Compound & Case & Functional & Remark & Core-level Co 2p3/2 binding-energy shift (relative to the substrate's own line) [eV] \\
\hline
Co(0001) (clean surface) & surface Co atom (bonded to 9 Co, and to Cl of the adsorbate; 0.1 Å above the adsorbate-free surface's top heavy atom; one of 6 alike) beside reacted AlMeCl2 (split into CH3Al (on Co) and 2 × Cl (on Co)), coverage 1.19 per nm² & PBEsol ΔSCF on r2SCAN+rVV10 geometries & its lab check passed, but had no case like this; other products may be lower; about the mean of a spin-split line & -0.22 \\